Relaxed structures from a DFT study of interstitial C near the interface of SiO2 on the polar faces of 4H-SiC (model 3)

They can include metastable forms and reference structures, such as a clean host or a free molecule. Learned potentials proposed many of the starting structures, and made any amorphous part.

A periodic cell (C183H16O124Si238, charge -1, net moment 1 μB), relaxed in HSE06:
561
Lattice="10.6704 11.089 0 -11.524 11.089 0 -0.2774 0.1456 26.3739" pbc="T T T"
C 4.115 4.479 0.647
C 3.282 7.472 0.604
C 3.702 15.585 0.6
C 2.855 18.578 0.568
C 0.039 0.087 0.68
C -0.958 3.018 0.748
C 8.42 8.915 0.698
C -5.592 9.668 0.676
C 7.609 11.85 0.679
C -3.485 11.893 0.654
C -6.5 12.629 0.733
C 4.598 12.608 0.716
C -1.396 14.112 0.744
C 6.717 14.833 0.672
C -4.395 14.862 0.715
C 0.728 16.312 0.744
C 1.978 2.214 0.841
C 1.152 5.22 0.773
C -1.803 5.965 0.809
C -4.777 6.713 0.762
C 6.286 6.691 0.838
C 0.332 8.171 0.806
C -2.583 8.974 0.83
C 5.463 9.66 0.775
C -8.7 10.437 0.786
C 2.401 10.412 0.845
C -0.394 11.147 0.75
C 1.529 13.275 0.755
C -2.241 17.065 0.808
C -0.095 19.253 0.751
Si 3.29 13.842 1.237
Si -1.347 20.536 1.248
Si -2.246 4.235 1.326
Si 2.864 5.733 1.287
Si -6.083 7.951 1.286
Si -6.928 10.897 1.282
Si 4.167 10.893 1.324
Si 9.346 12.35 1.26
Si -1.754 12.362 1.278
Si -4.789 13.121 1.32
Si 6.32 13.092 1.303
Si -7.807 13.845 1.31
Si 0.301 14.593 1.344
Si -2.68 15.34 1.342
Si 5.432 16.063 1.292
Si 2.443 16.835 1.251
Si 1.592 19.765 1.326
Si 0.727 3.503 1.386
Si -0.108 6.454 1.382
Si -3.067 7.202 1.364
Si 4.999 7.935 1.353
Si 2.03 8.654 1.376
Si -0.868 9.448 1.417
Si -3.92 10.194 1.353
Si 7.173 10.163 1.377
Si -5.692 16.061 1.353
Si -0.536 17.552 1.356
Si -3.521 18.282 1.393
Si -9.921 11.629 1.601
Si 1.191 11.636 1.627
C -2.247 4.235 3.223
C 2.88 5.728 3.2
C -3.084 7.215 3.243
C -6.091 7.945 3.187
C 4.997 7.935 3.24
C -3.932 10.166 3.231
C 7.161 10.152 3.25
C -6.937 10.889 3.197
C 4.153 10.893 3.229
C -1.797 12.366 3.203
C 9.299 12.364 3.196
C -4.797 13.108 3.211
C 6.299 13.103 3.199
C -7.8 13.85 3.216
C 3.292 13.852 3.167
C 0.318 14.591 3.235
C -2.673 15.325 3.232
C -5.676 16.056 3.236
C 5.433 16.066 3.187
C 2.457 16.822 3.166
C -0.529 17.55 3.242
C 1.606 19.761 3.226
C -1.384 20.509 3.189
C 0.738 3.505 3.267
C -0.102 6.46 3.266
C 2.037 8.665 3.268
C -0.921 9.428 3.292
C -3.522 18.286 3.268
C -9.924 11.625 3.4
C 1.182 11.634 3.418
Si -3.525 5.471 3.837
Si -4.379 8.435 3.84
Si -7.366 9.17 3.843
Si 8.875 10.647 3.849
Si -5.229 11.384 3.843
Si 5.871 11.382 3.849
Si -3.087 13.597 3.842
Si 8.01 13.592 3.832
Si -6.09 14.336 3.849
Si 5.01 14.341 3.812
Si 2.031 15.095 3.822
Si 4.156 17.305 3.816
Si 1.18 18.039 3.846
Si 0.303 1.788 3.904
Si 2.453 4.001 3.852
Si -0.541 4.738 3.875
Si 4.576 6.209 3.859
Si 1.606 6.944 3.88
Si -1.374 7.698 3.884
Si 6.716 8.426 3.866
Si 3.734 9.169 3.88
Si 0.766 9.887 3.949
Si -2.221 10.654 3.871
Si -8.196 12.128 3.887
Si 2.91 12.143 3.896
Si -0.12 12.885 3.907
Si -0.962 15.83 3.86
Si -3.956 16.555 3.861
Si -1.808 18.791 3.855
Si 0.31 20.967 3.894
C -3.524 5.474 5.733
C -4.381 8.429 5.735
C -7.366 9.171 5.742
C -5.228 11.38 5.738
C 5.871 11.38 5.744
C -3.089 13.598 5.74
C 8.006 13.599 5.734
C -6.083 14.338 5.741
C 5.013 14.343 5.715
C 2.033 15.091 5.727
C 4.158 17.305 5.716
C 1.182 18.04 5.744
C 0.315 1.786 5.785
C 2.458 4.001 5.75
C -0.532 4.742 5.766
C 4.581 6.212 5.751
C 1.608 6.952 5.773
C -1.381 7.697 5.774
C 6.715 8.425 5.756
C 3.733 9.173 5.772
C 0.759 9.902 5.823
C -2.232 10.648 5.763
C 8.867 10.643 5.751
C -8.205 12.128 5.772
C 2.897 12.137 5.78
C -0.109 12.878 5.787
C -0.954 15.83 5.753
C -3.951 16.558 5.752
C -1.807 18.787 5.755
C 0.317 20.982 5.785
Si 6.294 13.109 6.345
Si 5.435 16.071 6.34
Si 0.751 3.511 6.387
Si -2.239 4.24 6.356
Si 2.882 5.72 6.387
Si -0.099 6.465 6.393
Si -3.094 7.199 6.361
Si -6.089 7.935 6.356
Si 5.009 7.934 6.381
Si 2.037 8.669 6.418
Si -0.956 9.415 6.411
Si -3.945 10.147 6.364
Si 7.156 10.147 6.367
Si -6.932 10.889 6.373
Si 4.169 10.895 6.386
Si -9.924 11.633 6.388
Si 1.181 11.643 6.407
Si -1.813 12.372 6.382
Si 9.282 12.368 6.375
Si -4.802 13.105 6.352
Si -7.789 13.856 6.372
Si 3.312 13.865 6.366
Si 0.33 14.605 6.38
Si -2.661 15.33 6.359
Si -5.662 16.068 6.362
Si 2.458 16.812 6.361
Si -0.524 17.558 6.374
Si -3.517 18.288 6.365
Si 1.604 19.758 6.386
Si -1.387 20.502 6.4
C -2.229 4.246 8.237
C -3.086 7.201 8.245
C -6.091 7.931 8.246
C -4.803 13.103 8.233
C 6.291 13.106 8.229
C 3.305 13.862 8.248
C -2.652 15.334 8.239
C -5.664 16.072 8.244
C 5.432 16.073 8.228
C -3.51 18.291 8.25
C 0.757 3.511 8.275
C 2.879 5.723 8.275
C -0.092 6.475 8.282
C 5.007 7.932 8.268
C 2.033 8.674 8.306
C -0.953 9.419 8.302
C -3.941 10.137 8.251
C 7.156 10.139 8.257
C -6.938 10.888 8.255
C 4.161 10.891 8.268
C -9.925 11.638 8.286
C 1.177 11.643 8.3
C -1.807 12.367 8.257
C 9.285 12.366 8.253
C -7.794 13.857 8.252
C 0.334 14.602 8.27
C 2.453 16.814 8.254
C -0.519 17.565 8.268
C 1.603 19.763 8.28
C -1.382 20.507 8.294
Si -4.368 14.839 8.832
Si 6.726 14.84 8.828
Si 2.036 2.277 8.912
Si -0.954 2.999 8.87
Si 4.149 4.486 8.889
Si 1.177 5.237 8.915
Si -1.8 5.977 8.876
Si -4.792 6.711 8.855
Si 6.308 6.711 8.867
Si 3.304 7.437 8.929
Si 0.328 8.195 8.948
Si -2.655 8.912 8.912
Si -5.655 9.654 8.87
Si 5.444 9.657 8.885
Si -8.645 10.399 8.901
Si 2.457 10.402 8.92
Si -0.536 11.145 8.929
Si 10.558 11.144 8.922
Si -3.515 11.867 8.855
Si 7.579 11.869 8.857
Si -6.523 12.621 8.863
Si 4.574 12.626 8.869
Si 1.613 13.372 8.916
Si -1.377 14.091 8.871
Si 3.723 15.579 8.879
Si 0.752 16.329 8.902
Si -2.224 17.067 8.875
Si 2.875 18.528 8.906
Si -0.101 19.285 8.934
Si -3.082 20.003 8.916
C -0.951 2.99 10.747
C -3.938 3.753 10.69
C -4.781 6.714 10.732
C -3.521 11.855 10.724
C 7.573 11.857 10.728
C -6.533 12.621 10.744
C -1.376 14.08 10.748
C -4.362 14.842 10.693
C -5.207 17.804 10.743
C -0.118 0.064 10.833
C 4.142 4.488 10.778
C 1.174 5.241 10.813
C -1.78 5.983 10.76
C 3.296 7.433 10.837
C -2.642 8.902 10.823
C -5.657 9.647 10.753
C 5.441 9.65 10.77
C -8.648 10.404 10.793
C 2.453 10.407 10.815
C -0.543 11.154 10.838
C 4.564 12.624 10.752
C -9.482 13.375 10.819
C 1.616 13.38 10.825
C 3.715 15.579 10.771
C 0.747 16.333 10.802
C -2.206 17.072 10.759
C 2.868 18.522 10.816
C -3.07 19.993 10.831
C 0.335 8.21 10.868
C -0.094 19.299 10.856
Si -2.218 4.246 11.3
Si -5.226 4.985 11.29
Si -4.804 13.108 11.266
Si 6.292 13.11 11.273
Si -2.643 15.336 11.302
Si -5.652 16.073 11.295
Si 0.736 3.514 11.404
Si -3.076 7.157 11.424
Si -6.077 7.917 11.372
Si 5.022 7.918 11.389
Si -3.945 10.135 11.367
Si 7.153 10.139 11.384
Si -6.933 10.887 11.369
Si 4.171 10.893 11.392
Si -9.921 11.646 11.426
Si 1.177 11.651 11.437
Si -1.859 12.382 11.419
Si 9.236 12.381 11.42
Si 0.309 14.609 11.405
Si -3.501 18.247 11.43
Si 2.87 5.702 11.476
Si -0.088 6.479 11.463
Si -9.051 8.698 11.477
Si 2.048 8.698 11.497
Si -0.951 9.438 11.511
Si -7.766 13.866 11.458
Si 3.332 13.87 11.463
Si 2.442 16.793 11.462
Si -0.515 17.569 11.455
Si -1.377 20.528 11.51
C -2.188 4.26 13.12
C -5.242 4.991 13.102
C -4.81 13.086 13.073
C 6.288 13.089 13.081
C -2.615 15.348 13.124
C -5.669 16.078 13.107
C -6.07 7.882 13.244
C -3.96 10.11 13.237
C -6.916 10.88 13.246
C 0.708 3.522 13.283
C -3.071 7.109 13.347
C 5.028 7.883 13.261
C 7.14 10.114 13.258
C 4.191 10.889 13.276
C -9.919 11.681 13.307
C 1.175 11.688 13.319
C -1.917 12.397 13.342
C 9.181 12.397 13.345
C 0.277 14.619 13.285
C 2.865 5.679 13.435
C -0.061 6.494 13.383
C -9.016 8.727 13.41
C 2.08 8.729 13.434
C -7.729 13.874 13.433
C 3.367 13.877 13.443
C 2.436 16.771 13.42
C -0.49 17.584 13.375
C -3.497 18.198 13.354
C -0.948 9.467 13.471
C -1.369 20.558 13.473
Si -5.211 11.417 13.731
Si 0.239 1.799 13.828
Si -2.817 2.662 13.844
Si -4.359 8.354 13.82
Si 6.742 8.355 13.834
Si 5.9 11.429 13.773
Si -0.194 12.897 13.834
Si -3.246 13.747 13.84
Si 4.206 17.23 13.844
Si -0.583 4.765 13.883
Si -3.562 5.268 13.861
Si 4.635 6.139 13.858
Si -7.242 9.161 13.942
Si -8.164 12.116 13.897
Si 2.931 12.12 13.915
Si -5.877 14.391 13.867
Si 5.222 14.396 13.872
Si -1.015 15.862 13.892
Si -3.991 16.355 13.864
Si 2.389 3.914 14.03
Si 1.653 7.002 14.042
Si -1.387 7.688 14.004
Si 3.859 9.166 13.963
Si -2.329 10.669 13.98
Si 8.775 10.671 13.997
Si 1.959 15.012 14.028
Si 1.224 18.094 14.02
Si -1.811 18.78 14.005
Si -10.285 9.999 14.059
Si 0.802 10.004 14.065
C -3.936 3.738 15.084
C -4.365 14.818 15.081
O -5.127 11.611 15.344
O 0.098 1.86 15.439
O -4.388 8.257 15.443
O 6.033 11.662 15.385
O -0.354 12.988 15.444
O -0.883 4.834 15.513
O -6.238 5.936 15.453
O 4.871 5.926 15.465
H -1.412 7.658 15.486
O 6.718 8.253 15.456
O -8.095 11.942 15.517
O 2.985 11.938 15.537
O -1.324 15.953 15.527
H -1.828 18.75 15.486
O -6.867 9.131 15.572
O 4.241 9.142 15.59
O -2.666 10.698 15.61
O 8.456 10.697 15.63
O 2.051 3.63 15.658
O 1.787 7.198 15.679
O -10.06 10.248 15.702
O 0.998 10.264 15.708
O 1.617 14.74 15.658
O 1.351 18.302 15.653
H -3.934 3.731 16.168
H -4.363 14.806 16.165
Si -4.029 11.107 16.408
Si 1.018 2.642 16.505
Si -5.544 8.737 16.468
Si 5.565 8.74 16.482
Si 7.112 11.117 16.461
Si 0.575 13.764 16.506
Si -9.103 11.263 16.582
Si 1.953 11.276 16.592
Si 4.291 17.125 17.05
Si -0.568 4.879 17.098
Si 4.744 6.031 17.064
Si -1.005 16.013 17.115
Si 1.889 6.746 17.234
Si 1.453 17.875 17.21
O -4.802 9.947 17.252
O 6.304 9.949 17.263
O -9.809 12.535 17.319
O 1.26 12.561 17.319
O -3.728 12.35 17.365
O 0.006 3.419 17.494
O 0.623 5.848 17.49
O 3.209 5.868 17.482
O -5.866 7.519 17.479
O 5.239 7.52 17.486
O 7.474 12.282 17.494
O -0.42 14.554 17.506
O 0.179 16.995 17.489
O 2.755 16.977 17.463
O -8.324 10.564 17.796
O 2.688 10.555 17.819
O -5.965 15.937 17.781
O 5.068 15.924 17.769
O -1.745 5.493 18.024
O -2.159 16.62 18.081
O 1.846 7.83 18.433
O 1.438 18.979 18.387
Si -3.929 12.734 18.896
Si 7.18 12.752 18.998
O -4.387 14.281 19.041
O 6.598 14.263 19.006
Si -5.706 15.217 19.208
Si 5.288 15.185 19.191
Si 2.567 10.546 19.435
Si -8.435 10.567 19.414
O -0.954 18.802 19.413
Si -1.448 6.24 19.462
O -0.554 7.609 19.451
Si -1.871 17.452 19.479
O -5.038 11.806 19.636
O -2.502 12.434 19.599
O 4.019 14.282 19.633
Si 0.937 8.199 19.738
O 6.087 11.788 19.716
O -6.962 14.301 19.655
Si 0.549 19.354 19.705
O 1.156 9.815 19.841
O -9.855 9.868 19.827
O 8.565 12.687 19.815
O -7.186 9.645 19.898
O 3.817 9.633 19.913
O -2.898 6.664 20.009
O -8.353 12.059 20.048
O -3.319 17.908 19.994
O 2.621 12.041 20.077
O -5.127 5.246 20.292
O -5.446 16.371 20.296
O -0.689 5.124 20.364
O -5.153 7.897 20.52
O 5.876 7.933 20.472
O -1.123 16.421 20.483
Si -4.306 6.546 20.776
Si -7.599 13.302 20.773
Si 3.395 13.294 20.771
Si -4.721 17.739 20.768
Si -6.245 8.978 21.031
Si 4.777 8.976 21.037
O 1.02 18.739 21.136
O 1.393 7.618 21.191
Si -2.308 12.582 21.19
Si -5.177 11.747 21.261
Si 5.849 11.729 21.335
Si 8.671 12.692 21.437
O -1.543 13.958 21.395
O -5.426 10.212 21.72
O -6.416 12.68 21.694
O 4.585 12.684 21.683
O -8.552 14.154 21.746
O 2.422 14.169 21.729
Si -0.73 4.444 21.834
O 5.526 10.208 21.77
O -3.807 12.41 21.838
Si -1.153 15.457 21.774
O -1.62 3.116 21.865
O -1.41 11.456 21.902
O 3.839 8.133 22.035
O -7.216 8.182 22.038
O 9.72 11.634 21.973
O 7.173 12.355 22.002
O 2.839 5.693 22.11
O 2.458 16.816 22.062
Si 2.514 7.267 22.309
O -4.425 17.565 22.349
Si 2.121 18.391 22.271
O 0.729 4.165 22.432
O -3.991 6.323 22.351
O 0.266 15.45 22.535
Si 2.322 4.247 22.628
Si 1.882 15.408 22.619
O -2.347 15.905 22.739
O -1.452 5.537 22.773
O 8.594 9.642 22.938
O -2.221 9.467 23.299
Si -2.859 5.917 23.42
Si -1.581 10.945 23.415
Si -3.303 17.019 23.365
Si 9.712 10.897 23.467
O -2.322 18.203 23.828
O 1.67 18.671 23.834
O 2.098 7.578 23.883
O -11.123 11.793 23.968
O -0.129 11.076 24.114
O 2.713 4.164 24.211
O 2.321 15.31 24.189
Si -2.464 19.784 24.155
O -3.31 4.786 24.444
O -2.555 7.172 24.371
O -2.565 11.789 24.365
O -1.103 20.632 24.38
Si -3.015 8.685 24.461
O -4.619 8.759 24.515
O 8.635 11.664 24.502
O 4.872 15.153 24.627
O -4.009 16.33 24.641
O 4.146 8.964 24.69
O -7.111 9.129 24.691
O 5.959 11.024 24.708
O -5.216 11.246 24.699
O 6.766 13.42 24.687
O -4.131 13.668 24.681
O -6.277 15.041 24.683
O 4.126 6.312 24.799
O 3.724 17.491 24.77
Si -7.873 7.728 25.036
Si 3.918 4.737 25.145
Si 3.252 7.659 25.072
O 6.681 8.565 25.13
Si 3.534 15.906 25.104
Si -5.717 9.766 25.194
Si 7.227 11.96 25.171
Si -3.92 12.146 25.165
Si 6.359 14.87 25.188
Si -4.761 15.033 25.241
Si 5.451 9.634 25.342
Si -10.662 11.67 25.477
C 7.953 8.852 25.609
Si 0.398 11.495 25.571
O 0.935 13.065 25.729
O 1.446 2.109 25.816
O -2.49 9.349 25.826
O 1.75 10.565 25.804
O -9.342 10.679 25.752
H -1.179 3.195 26.025
H 0.821 5.341 26.049
H -5.022 6.863 26.042
H 4.327 12.709 25.993
H -6.797 12.783 26.009
H -1.645 14.288 26.02
H 0.395 16.443 26.02
H -0.324 19.398 26.029
H -2.054 6.132 26.094
H 6.042 6.824 26.121
H 0.055 8.325 26.084
H -2.521 17.238 26.091
